DFT results

Task: estimate the ωB97X-D3(BJ) result for gaseous BH(NH3)⁻ (doublet, in loosely held pieces, anion of: amminehydridoboron) (remark: the ion is at best metastable).
Answer: net Hirshfeld charge on the B atom -0.65 e and spin population (Hirshfeld) of the boron atom 0.91

Task: estimate the ωB97X-D3(BJ) result for gaseous BHCl⁻ (singlet, anion of: chlorohydridoboron).
Answer: net Hirshfeld charge on the B atom -0.49 e, net Hirshfeld charge on the H atom -0.16 e and net Hirshfeld charge on the Cl atom -0.36 e

Task: estimate the ωB97X-D3(BJ) result for gaseous B(AsH3)⁺ (singlet, cation of: (arsine)boron).
Answer: net Hirshfeld charge on the B atom 0.38 e and Hirshfeld charge on the arsine ligand 0.62 e

Q: What does ωB97X-D3(BJ) give for gaseous B(NHMe)3⁺ (doublet, cation of: tris(methylamino)borane)?
A: The net Hirshfeld charge on the B atom is 0.24 e, the least positive Hirshfeld charge on one methylamido ligand is 0.14 e, the most positive Hirshfeld charge on one methylamido ligand is 0.51 e, the spin population (Hirshfeld) of the boron atom is 0.01, the lowest Hirshfeld spin population on one methylamido ligand is 0.12 and the highest Hirshfeld spin population on one methylamido ligand is 0.78.

Task: estimate the ωB97X-D3(BJ) result for gaseous BH(OtBu)⁺ (singlet, cation of: (tert-butoxo)hydridoboron).
Answer: net Hirshfeld charge on the B atom 0.52 e, charge from Hirshfeld population analysis on the lone H bound to the central B 0.07 e and Hirshfeld charge of the tert-butoxy group 0.40 e

Task: estimate the ωB97X-D3(BJ) result for gaseous BH(OH)⁻ (singlet, anion of: hydrido(hydroxo)boron).
Answer: net Hirshfeld charge on the B atom -0.58 e, charge from Hirshfeld population analysis on the lone H bound to the central B -0.17 e and Hirshfeld charge on the hydroxyl group -0.25 e

Q: What does ωB97X-D3(BJ) give for gaseous BHF2 (name: difluoroborane)?
A: The net Hirshfeld charge on the B atom is 0.34 e, the net Hirshfeld charge on the H atom is -0.04 e and the Hirshfeld atomic charge of each F is -0.15 e.

Q: What does ωB97X-D3(BJ) give for gaseous BCl2(OH2)⁻ (singlet, in loosely held pieces, anion of: aquadichloroboron)?
A: The net Hirshfeld charge on the B atom is -0.19 e, the least positive Hirshfeld partial charge among the chlorine atoms is -0.29 e and the maximum Hirshfeld atomic charge q_max(Cl) is -0.28 e.

Task: estimate the ωB97X-D3(BJ) result for gaseous B(vinyl)⁺ (doublet, cation of: vinylboron).
Answer: net Hirshfeld charge on the B atom 0.60 e, net charge on the vinyl ligand from Hirshfeld population analysis 0.40 e, spin population (Hirshfeld) of the boron atom 0.90 and Hirshfeld spin on the vinyl (C2H3) fragment 0.10

Task: estimate the ωB97X-D3(BJ) result for gaseous BOF2⁺ (triplet, cation of: difluorooxoboron).
Answer: net Hirshfeld charge on the B atom 0.60 e, net Hirshfeld charge on the O atom 0.43 e, Hirshfeld atomic charge of each F -0.02 e, spin population (Hirshfeld) of the boron atom 0.05, spin population (Hirshfeld) of the oxygen atom 1.90 and integrated spin density on each F atom (Hirshfeld partitioning) 0.03

Q: What does ωB97X-D3(BJ) give for gaseous BMe(NMe2)⁺ (singlet, cation of: (dimethylamido)(methyl)boron)?
A: The net Hirshfeld charge on the B atom is 0.44 e, the Hirshfeld charge on the CH₃ ligand is 0.18 e and the Hirshfeld group charge q(NMe₂) is 0.37 e.

Task: estimate the ωB97X-D3(BJ) result for gaseous BClI (name: chloroiodoboron).
Answer: net Hirshfeld charge on the B atom 0.03 e, net Hirshfeld charge on the Cl atom -0.03 e, net Hirshfeld charge on the I atom 0.00 e, spin population (Hirshfeld) of the boron atom 0.71, spin population (Hirshfeld) of the chlorine atom 0.13 and spin population (Hirshfeld) of the iodine atom 0.17

Task: estimate the ωB97X-D3(BJ) result for gaseous B(SH)2⁺ (singlet, cation of: bis(sulfanyl)boron).
Answer: net Hirshfeld charge on the B atom 0.29 e and Hirshfeld charge on each SH ligand 0.36 e

Q: What does ωB97X-D3(BJ) give for gaseous BMeCl2⁻ (doublet, anion of: dichloro(methyl)borane) (remark: the ion is at best metastable)?
A: The net Hirshfeld charge on the B atom is -0.14 e, the Hirshfeld charge on the CH₃ ligand is -0.26 e, the Hirshfeld atomic charge of each Cl is -0.30 e, the spin population (Hirshfeld) of the boron atom is 0.67, the Hirshfeld spin population ρ_s(CH₃) is 0.12 and the integrated spin density on each Cl atom (Hirshfeld partitioning) is 0.10.

Q: What does ωB97X-D3(BJ) give for gaseous BF3 (name: boron trifluoride)?
A: The net Hirshfeld charge on the B atom is 0.43 e and the Hirshfeld atomic charge of each F is -0.14 e.

Task: estimate the ωB97X-D3(BJ) result for gaseous BF2(NH3)⁻ (singlet, in loosely held pieces, anion of: amminedifluoroboron).
Answer: net Hirshfeld charge on the B atom -0.25 e and Hirshfeld atomic charge of each F -0.28 e

Task: estimate the ωB97X-D3(BJ) result for gaseous BMe2(OiPr) (name: isopropoxydimethylborane).
Answer: net Hirshfeld charge on the B atom 0.22 e, Hirshfeld charge q(CH3) of each methyl ligand -0.08 e and Hirshfeld partial charge of the isopropoxo ligand -0.06 e

Task: estimate the ωB97X-D3(BJ) result for gaseous BH2(NEtMe) (name: (ethylmethylamino)borane).
Answer: net Hirshfeld charge on the B atom 0.10 e, Hirshfeld charge per terminal H on the central B atom -0.07 e and Hirshfeld charge on the NEtMe ligand 0.05 e

Task: estimate the ωB97X-D3(BJ) result for gaseous BCl2(OH2)⁺ (singlet, cation of: aquadichloroboron).
Answer: net Hirshfeld charge on the B atom 0.28 e, Hirshfeld atomic charge of each Cl 0.08 e and Hirshfeld charge on the aqua ligand 0.55 e

Q: What does ωB97X-D3(BJ) give for gaseous BMe2(CH2tBu)⁺ (doublet, cation of: dimethyl(neopentyl)borane)?
A: The net Hirshfeld charge on the B atom is 0.30 e, the Hirshfeld charge q(CH3) of each methyl ligand is 0.09 e, the Hirshfeld charge on the neopentyl ligand is 0.52 e, the spin population (Hirshfeld) of the boron atom is 0.19, the Hirshfeld fragment spin population per methyl ligand is 0.08 and the Hirshfeld spin population on the neopentyl ligand is 0.64.

Task: estimate the ωB97X-D3(BJ) result for gaseous BBr3(PMe3)⁻ (doublet, in loosely held pieces, anion of: tribromo(trimethylphosphine)boron).
Answer: net Hirshfeld charge on the B atom -0.13 e, least positive Hirshfeld partial charge among the bromine atoms -0.73 e, maximum Hirshfeld atomic charge q_max(Br) -0.18 e, spin population (Hirshfeld) of the boron atom 0.57, minimum Br atomic spin population (Hirshfeld) 0.00 and maximum Hirshfeld net spin (α − β) at any one bromine centre 0.11

Task: estimate the ωB97X-D3(BJ) result for gaseous BI2 (name: boron diiodide).
Answer: net Hirshfeld charge on the B atom -0.02 e, Hirshfeld atomic charge of each I 0.01 e, spin population (Hirshfeld) of the boron atom 0.69 and integrated spin density on each I atom (Hirshfeld partitioning) 0.16

Task: estimate the ωB97X-D3(BJ) result for gaseous BH(NMe3)⁺ (doublet, cation of: hydrido(trimethylamine)boron).
Answer: net Hirshfeld charge on the B atom 0.26 e, charge from Hirshfeld population analysis on the lone H bound to the central B -0.01 e, Hirshfeld charge on the trimethylamine ligand 0.75 e, spin population (Hirshfeld) of the boron atom 0.79, Hirshfeld N_α − N_β for the terminal H on the central B 0.07 and Hirshfeld spin population on the trimethylamine ligand 0.14

Task: estimate the ωB97X-D3(BJ) result for gaseous BS⁻ (singlet, anion of: boron monosulfide).
Answer: net Hirshfeld charge on the B atom -0.47 e and net Hirshfeld charge on the S atom -0.53 e

Task: estimate the ωB97X-D3(BJ) result for gaseous BHF (name: fluorohydridoboron).
Answer: net Hirshfeld charge on the B atom 0.17 e, net Hirshfeld charge on the H atom -0.04 e, net Hirshfeld charge on the F atom -0.13 e, spin population (Hirshfeld) of the boron atom 0.80, spin population (Hirshfeld) of the hydrogen atom 0.10 and spin population (Hirshfeld) of the fluorine atom 0.09

Q: What does ωB97X-D3(BJ) give for gaseous BBrI2⁻ (doublet, anion of: bromodiiodoborane)?
A: The net Hirshfeld charge on the B atom is -0.19 e, the net Hirshfeld charge on the Br atom is -0.26 e, the Hirshfeld atomic charge of each I is -0.28 e, the spin population (Hirshfeld) of the boron atom is 0.64, the spin population (Hirshfeld) of the bromine atom is 0.11 and the integrated spin density on each I atom (Hirshfeld partitioning) is 0.12.

Task: estimate the ωB97X-D3(BJ) result for gaseous BCl3(NCMe)⁻ (doublet, anion of: (acetonitrile)trichloroboron).
Answer: net Hirshfeld charge on the B atom 0.08 e, Hirshfeld atomic charge of each Cl -0.26 e, Hirshfeld charge on the acetonitrile ligand -0.31 e, spin population (Hirshfeld) of the boron atom 0.05, integrated spin density on each Cl atom (Hirshfeld partitioning) 0.00 and Hirshfeld spin population on the acetonitrile ligand 0.93

Task: estimate the ωB97X-D3(BJ) result for gaseous BMe2(NHtBu)⁺ (doublet, cation of: (tert-butylamino)dimethylborane).
Answer: net Hirshfeld charge on the B atom 0.27 e, Hirshfeld charge q(CH3) of each methyl ligand 0.05 e, Hirshfeld charge on the tert-butylamido ligand 0.62 e, spin population (Hirshfeld) of the boron atom 0.04, Hirshfeld fragment spin population per methyl ligand 0.06 and Hirshfeld spin population on the tert-butylamido ligand 0.85

Task: estimate the ωB97X-D3(BJ) result for gaseous BMe(OH2)⁺ (doublet, cation of: aqua(methyl)boron).
Answer: net Hirshfeld charge on the B atom 0.32 e, Hirshfeld charge on the CH₃ ligand 0.11 e, Hirshfeld charge on the aqua ligand 0.57 e, spin population (Hirshfeld) of the boron atom 0.79, Hirshfeld spin population ρ_s(CH₃) 0.10 and Hirshfeld spin population on the aqua ligand 0.1

Task: estimate the ωB97X-D3(BJ) result for gaseous BH2F⁺ (doublet, cation of: fluoroborane).
Answer: net Hirshfeld charge on the B atom 0.58 e, Hirshfeld atomic charge of each H 0.19 e, net Hirshfeld charge on the F atom 0.05 e, spin population (Hirshfeld) of the boron atom 0.31, integrated spin density on each H atom (Hirshfeld partitioning) 0.29 and spin population (Hirshfeld) of the fluorine atom 0.12

Q: What does ωB97X-D3(BJ) give for gaseous BMe(PH3) (name: methyl(phosphine)boron) (remark: a ground state's spin is unsure)?
A: The net Hirshfeld charge on the B atom is -0.11 e, the Hirshfeld charge on the CH₃ ligand is -0.10 e, the q_Hirshfeld(PH3) is 0.20 e, the spin population (Hirshfeld) of the boron atom is 1.16, the Hirshfeld spin population ρ_s(CH₃) is 0.19 and the net spin on coordinated PH₃ by Hirshfeld partitioning is 0.65.

Q: What does ωB97X-D3(BJ) give for gaseous B(NMe3)⁺ (singlet, cation of: (trimethylamine)boron)?
A: The net Hirshfeld charge on the B atom is 0.21 e and the Hirshfeld charge on the trimethylamine ligand is 0.79 e.